Computed values

Fe4MoTa, slab cut parallel to the (10-10) plane, around 8 angstroms thick, outermost iron swapped out for manganese by DFT-r2SCAN (remark: doubtful) → E_vac − EF 4.4 eV
Al3PtY3Ge2 in P-62m, (10-10) facet, 12.0 Å thick by DFT-PBEsol → E_vac − EF 3.1 eV
Cu2Co5 in R-3m, (11-20) facet, 4.9 Å thick by DFT-PBEsol → E_vac − EF 4.5 eV
Al2Pt2Ba in P4/nmm, (100) facet, 11.1 Å thick by DFT-HSE06 → E_vac − EF 3.3 eV
ZnTi8 in I4/mmm, (100) facet, 8.6 Å thick by DFT-r2SCAN → E_vac − EF 3.4 eV
AuSc in Pm-3m, (110) facet, 9.5 Å thick by DFT-HSE06 → E_vac − EF 3.8 eV
Sc3Te2Se2 in C2/m, (110) facet, 3.7 Å thick by DFT-HSE06 → E_vac − EF 4.1 eV
Sr2CaAg3 in P-3m1, (10-10) surface, 13.9 Å film by SOGGA → E_vac − EF 2.7 eV